First-principles data

At the HSE12s level, an iron atom occupying a manganese lattice site in Mn₂Ni₅Si [No. 55] (1-in-8 replacement) shows an electronic density of states near the Fermi level (within about 0.4 eV) of 0.123 states/eV per atom, a spin polarisation near the Fermi level of 66.94 %, a cell spin magnetic moment of 49.25 Bohr magnetons and a maximum atom-resolved spin moment of 4.112 Bohr magnetons. At the DFT-PBEsol level, a neutral Rh vacancy in PdRh2S4 [I41/amd] (28-atom cell) shows an electronic density of states near the Fermi level (within about 0.4 eV) of 0.593 states/eV per atom. According to DFT-PBEsol, BeCu2GeSe4 [I-42m] has an electronic density of states near the Fermi level (within about 0.4 eV) of 0.185 states/eV per atom. At the TM level, a nickel atom occupying an iridium lattice site (next to 12 Ir) in RuIr [No. 187] (with 6.25% nickel) shows an electronic density of states near the Fermi level (within about 0.4 eV) of 0.972 states/eV per atom. According to DFT-r2SCAN, LaPdMnGe₂ [No. 119] has an electronic density of states near the Fermi level (within about 0.4 eV) of 0.352 states/eV per atom, a spin polarisation near the Fermi level of 6.42 % and a maximum atom-resolved spin moment of 3.985 Bohr magnetons. According to DFT-HSE06, a neutral In vacancy (12-fold site) in HfCoIn5 [P4/mmm] (28-atom cell) has an electronic density of states near the Fermi level (within about 0.4 eV) of 0.329 states/eV per atom. According to DFT-r2SCAN, the neutral boron interstitial in La₃Ag₃In [No. 2] (calculated in a cell of 28 atoms) has an electronic density of states near the Fermi level (within about 0.4 eV) of 0.904 states/eV per atom. At the BEEF-vdW level, an arsenic atom occupying a silicon lattice site in Zr₃SiC [No. 63] (with 16.7% arsenic) shows an electronic density of states near the Fermi level (within about 0.4 eV) of 0.607 states/eV per atom. At the DFT-PBEsol level, a lead atom occupying a palladium lattice site (11-fold site) in hexagonal Pd₂Ge (with 8.33% lead) shows an electronic density of states near the Fermi level (within about 0.4 eV) of 0.325 states/eV per atom. At the r2SCAN+SOC level, ordered Zr₀.₅Ti₀.₅TaN₂ [No. 25] shows an electronic density of states near the Fermi level (within about 0.4 eV) of 0.356 states/eV per atom. At the DFT-r2SCAN level, a neutral scandium vacancy defect in LaY₂ScP₄ [No. 10] (calculated in a cell of 32 atoms) shows an electronic density of states near the Fermi level (within about 0.4 eV) of 0.349 states/eV per atom. According to DFT-PBEsol, a nitrogen atom occupying an oxygen lattice site (next to 4 Ga) in CuGa₅O₈ [No. 216] (1-in-16 replacement) has an electronic density of states near the Fermi level (within about 0.4 eV) of 0.305 states/eV per atom, a spin polarisation near the Fermi level of -53.56 %, a cell spin magnetic moment of 1 Bohr magnetons and a maximum atom-resolved spin moment of 0.370 Bohr magnetons.